[r2SCAN+rVV10] Ir(111), with a quarter layer of O in fcc hollows (2×2), surface Ir atom (bonded to 9 Ir, and to C of the adsorbate; 1.1 Å below the adsorbate-free surface's top heavy atom) beside reacted Co(CO)3(NO) (split into C2CoNO3 (on Ir) and CO (on Ir and O)), coverage 0.98 per nm² (remark: other products may be lower): shortest bond length Ir-Ir = 2.67 Å, longest bond length Ir-Ir = 2.83 Å, bond length Ir-C (to the adsorbate) = 1.96 Å